[r2SCAN+rVV10] a-SiO2-Na2O (molar ratio 64.5:35.5) (remark: a learned potential made the glass; the cells have voids): Cahill-Pohl minimum thermal conductivity at 300 K = 0.89 W/(m·K), high-temperature amorphous limit of thermal conductivity (Cahill–Pohl) = 0.99 W/(m·K), longitudinal acoustic velocity = 4.88 km/s, S-wave velocity = 2.80 km/s